DFT results

HSE predicts that C16H16Cl2GaNO3 [P-1] has a theoretical minimum direct band gap of 2.51 eV and a theoretical band gap including spin-orbit coupling of 2.49 eV. r²SCAN predicts that CaB8O11(OH)4 [P21] has an avg. Bader charge (Ca) of 1.72 e, an avg. Bader charge (H) of 0.65 e, an avg. Bader charge (B) of 2.44 e and an avg. Bader charge (O) of -1.59 e. r²SCAN predicts that Al3 Ba4 Si1 [Pmm2] has an average Bader volume of Ba of 34.0 Å3, an average Bader volume of Al of 38.1 Å3 and an average Bader volume of Si of 43.1 Å3. r²SCAN gives Cd1 Ir1 O6 Te1 [P-31c] an effective valence band density of states (300 K) of 3.4e+20 cm^-3, a separation of the two highest valence bands in the VBM spin channel of 0.00 eV and an E_VBM − E_VBM(opposite spin) of 0.21 eV. r²SCAN predicts that KTaF6 [Fm-3m] has an electric field gradient Vzz at K of 0.00 ×10²¹ V/m², an electric field gradient Vzz at Ta of 0.00 ×10²¹ V/m², an electric field gradient Vzz at F of 4.32 ×10²¹ V/m² and a F quadrupolar asymmetry parameter ηQ of 0.00. r²SCAN gives O1 P2 Sc6 [P21/c] an imaginary part of the interband dielectric function at 0.5 eV of 44, an imaginary part of the interband dielectric function at 0.75 eV of 32, an imaginary part of the interband dielectric function at 1 eV of 27, an imaginary part of the interband dielectric function at 1.25 eV of 20, an imaginary part of the interband dielectric function at 1.5 eV of 19 and an imaginary part of the interband dielectric function at 2 eV of 11. r²SCAN gives MgZr(PO4)2·4H2O [P-1] a per-atom electron population of the occupied O(2p) states of 5.1 and an O 2p-band center vs. VBM (occupied states) of -2.91 eV. r²SCAN gives Pd2PtIn [Pmmn] an imaginary part of the interband dielectric function at 3 eV of 10 and an imaginary part of the interband dielectric function at 5 eV of 5.7. r²SCAN+rVV10 predicts that Ba3 S9 Sn1 U2 [P-3m1] has an energy above the hull (EAH) of 91 meV per atom, an E_coh of 5.12 eV/atom, a ρ_calc of 5.20 g/cc and a heat of formation with spin-orbit effects included of -1.801 eV/atom. r²SCAN+rVV10 predicts that Cl4 I2 Pt1 Rb2 [I4/mmm] has an average Bader volume of Rb of 28.7 Å3, an average Bader volume of Pt of 15.6 Å3, an average Bader volume of I of 41.9 Å3 and an average Bader volume of Cl of 29.8 Å3. r²SCAN+rVV10 predicts that C26H42Cl4N4O [P1] has a H–O nearest-neighbor distance of 0.98 Å, a H–N nearest-neighbor distance of 1.05 Å, a C–H nearest-neighbor distance of 1.08 Å, a nearest-neighbour spacing d(C–C) of 1.38 Å and a H–Cl nearest-neighbor distance of 1.97 Å. r²SCAN+rVV10 gives C6H6FN [Pca21] an energy above the hull (EAH) of 245 meV per atom, an E_coh of 4.92 eV/atom and a ρ_calc of 1.52 g/cc.